MoCo3Al2 (P4/mmm) by HSE12 → density of states within about 0.4 eV of the Fermi level 0.173 states/eV per atom
ZrMoGe4 (Cmmm), on the lattice of WMoGe4 by LDA → density of states within about 0.2 eV of the Fermi level 0.365 states/eV per atom
Cu2AlBSe4 (I-4) by PBEsol → static dielectric constant 10.6
Ca2GeS3 (P-3m1) by PBEsol → mean electron effective mass 0.33 m_e
MgZnHg4Se4Te2 (Cm), at 4 gigapascals by PBEsol (remark: without LO-TO splitting) → highest zone-center phonon frequency 303 cm-1
Ga2Al3Sb3As2 (Imm2) by PET-OMat-S (machine-learned potential) → bulk modulus 53 GPa
RbSrBi (P4/nmm) by rSCAN → formation energy -0.85 eV/atom
RbBa2TlI6 (R3) by PBEsol → calculated band gap 3.88 eV